Simulation summary

Task: estimate the GGA-PBEsol result for the band of the scissor of SiH2 bonded to Cl and Si (one mode per cell) at the reacting site after the step SiH2Cl2(g) → SiH2Cl* + Cl* (at two bonded surface atoms (bare Si and bare Si)) on (110)-oriented silicon with hydrogen surface termination outside the reaction site (simulation cell of 1.3 nm²) (remark: not checked against measurements; the product may have lower forms).
Answer: out-of-plane IR intensity per cell 0.8 km/mol

Task: estimate the CCSD(T)//ωB97X-D3(BJ) result for the abstraction reaction BCl₃ + CH₃ → BCl₂ + CH₃Cl in the gas phase.
Answer: ΔH_rxn at 298 K 146.4 kJ mol⁻¹

Task: estimate the HSE06 on r²SCAN+rVV10 geometries result for Ti-doped polar orthorhombic ZrO₂ (Pca2₁) with Ti on 6.25% of cation sites (film orientation (111), biaxial strain +1%, one Zr₃₀Ti₂O₆₄ SQS, switching path: uniform, via tetragonal) (remark: not checked against measurements).
Answer: ferroelectric switching barrier 37.2 meV per formula unit

Q: What does GGA-PBEsol give for the Zr vacancy on Si-terminated C49 ZrSi2(021) (ideal cut) (remark: the same calculation in r2SCAN missed its lab check on pure metals' adatoms; its lowest form is Si vacancy plus Si on Zr's site; a lower path may exist; a lower form of the defect may exist; another, rearranged cut of this plane is lower; this ideal face wouldn't be stable in equilibrium)?
A: The migration barrier across [100] is 4.32 eV, the total activation energy of diffusion (E_form + E_mig), direction perpendicular to [100], stoichiometric crystal at 300 °C is 5.27 eV, the diffusion barrier across [100] measured from the lowest-energy metastable state on the pathway is 3.91 eV and the ETS − E(unreconstructed defect) for migration across [100] is 3.87 eV.

Q: What does rev-vdW-DF2//r²SCAN+rVV10 give for the reaction Mo(CO)6 → Mo(CO)5* + CO at a full inhibitor layer of butyltrihydroxysilane (bound by Si(nBu)(OH)3 + H* → SiC4H11O2* + H2O; 2.8 per nm²) on a-SiO₂ (4.1 OH/nm²) (supercell area of 1.45 nm²) (remark: not checked against measurements; one patch of a glass that a learned potential made; the slab has a lower form)?
A: The reaction energy from the separated reactants to the adsorbed products is 1.45 eV and the energy of the separated products relative to the separated reactants is 1.77 eV.

Q: What does harmonic transition-state theory on optB88-vdW//rev-vdW-DF2 give for the dissociation of Mo(NH)F₂* into MoF₂* and NH* on Mo/N-terminated β-Mo₂N(001) (remark: the same calculation in rev-vdW-DF2 missed its lab check on barriers)?
A: The log10(kf/s⁻¹) at 200 °C is 1.3, the log10(kf/s⁻¹) at 300 °C is 3.5, the log10(kf/s⁻¹) at 400 °C is 5.0 and the log10 of the reverse rate constant in s⁻¹ at 300 °C, per site at unit coverages is 4.2.

Q: What does r²SCAN give for a free-standing 0.46 nm diameter [110] nanowire of Al (space group Fm-3m) (3 atoms per repeat) (remark: not checked against measurements)?
A: The excess energy with respect to bulk at 0 K is 1.163 eV atom⁻¹ and the effective surface energy γ_eff at 0 K (excess energy per nominal area) is 1.36 J m-2.

Q: What does r²SCAN+rVV10 give for the etch reaction AlF3(s) + 3 H(Me2amd)(g) → Al(Me2amd)3(g) + 3 HF(g) (Me2amd = N,N'-dimethylacetamidinate) of bulk solid AlF₃ (space group R-3c)?
A: The ΔE_rxn per atom removed (overall reaction) is 4.37 eV.